Task: estimate the DFT (PBEsol) result for TlInS (Cmcm, no. 63) (-1.6% biaxial strain in the (001) plane).
Answer: density of states within about 0.2 eV of the Fermi level 0.200 states/eV per atom, energy relative to the unstrained cell 3.761 meV/atom and mean in-plane stress, positive in tension -1.498 GPa

Q: What does r2SCAN meta-GGA give for hcp Sc?
A: The resistivity times mean free path, ρλ (along c) is 5.078 10⁻¹⁶ Ω m².